{"formula": "a-In–Ga–Zn–O with cation ratio In:Ga:Zn = 1:2:1", "case": "Zn atom (bonded to 3 O; to 4 O without the defect; 1.91 Å from the defect) at an O vacancy (charge 0; the missing O was bonded to 1 In, 1 Ga and 1 Zn; nearest metals Ga at 1.7 Å, In at 1.8 Å, Zn at 1.9 Å, Ga at 3.7 Å and In at 4.0 Å)", "xc": "DFT (r2SCAN)", "remark": "such values missed their lab check; a learned potential made the glass", "⁶⁷Zn quadrupole coupling C_Q (eQV_zz/h) [MHz]": -36.2, "η_Q": 0.86}
{"formula": "H2O2-induced Ge–Ge bond oxidation in a Ge(OH)F2-GeH3 cluster modeling elemental Ge under aqueous conditions", "case": "3 further explicit waters, etchant at 1 mol/L, a second alternative to the lowest path found, multistep oxidation", "xc": "ωB97M-V/C-PCM//B3LYP-D4", "remark": "this method missed its lab check; ωB97M-V's barriers for Ge and SiGe are far above those from measured etch rates", "Gibbs free energy barrier at 25 °C (largest rise from the reactants or any preceding minimum) [kJ/mol]": 113.1}
{"formula": "isolated Ta adatom on F-terminated TiN(111) (a full F monolayer in place of the next N layer)", "case": "including any reaction with the surface", "xc": "r2SCAN+rVV10", "remark": "this method missed its lab check; it reacts with the surface, and a lower structure may well be missing; an idealized termination", "adatom binding energy E_b, free-atom reference (positive = bound) [eV]": 4.07}
{"formula": "adsorbed MoO2I2 on Mo(321) with preadsorbed B at 16.2 atoms/nm²", "case": "1.11 nm² cell", "xc": "r2SCAN+rVV10//rev-vdW-DF2", "remark": "the same calculation in rev-vdW-DF2 missed its lab check on clean surfaces; it may split as it lands; the search may have missed a lower arrangement of the layer", "adsorption energy E_ads (negative = bound) [eV]": -3.91}
{"formula": "Si(100)-(2×1) with H-Si-Si-H surface dimers", "case": "reaction Si-H* + Sb(NMe2)3 → Si-Sb(NMe2)2* + HNMe2 (ligand exchange on a hydrogen-ended surface), 1.18 nm² cell", "xc": "RPBE//r2SCAN+rVV10", "remark": "not checked against measurements", "pre-reaction adsorption energy, negative when bound [eV]": 0.60, "overall reaction energy, from separated reactants to separated products [eV]": -0.19, "product-complex energy relative to the separated reactants (products adsorbed, not yet desorbed) [eV]": 0.72}
{"formula": "zircon-type HfSiO4", "case": "copper replacing hafnium (Cu_Hf), charge 0, spin 3/2, about Cs symmetry, nucleus: Si with 4 O at 1.57 to 1.67 Å, 3.49 Å from the atom with the most spin", "xc": "DD-PBE0 on HSE06 geometries", "remark": "a lower, rearranged state exists; the ground state is unsure; the isotropic part lacks core polarization", "isotropic hyperfine constant a(²⁹Si) [MHz]": 9.51, "axial component b of the ²⁹Si hyperfine tensor (A∥ = a + 2b) [MHz]": -0.25}
{"formula": "zirconium adatom on osmium (0001)", "xc": "r2SCAN+rVV10", "distance to the closest Os atom at the transition state for the easiest surface hop [Å]": 2.50, "height h at the TS of the most favorable hop, above the top atom of the clean surface [Å]": 2.04, "Bader charge at the transition state for the most favourable hop [e]": 1.32, "adatom local spin magnetic moment, magnitude, by Hirshfeld analysis at the saddle of the minimum-barrier hop [μ_B]": 0.00}
{"formula": "Au on Si's site near the interface of pseudomorphic Si0.75Ge0.25 on Si(001)", "case": "2.1 Å into the Si0.75Ge0.25 from interface 1, at a site bonded to 4 Si", "xc": "hybrid DFT (HSE06)", "remark": "one site in one model; shallow levels aren't counted", "most stable defect charge state with the Fermi energy at the valence-band maximum of Si0.75Ge0.25 [e]": 1, "stable charge state for the Fermi level at the Si0.75Ge0.25 conduction band minimum [e]": -1}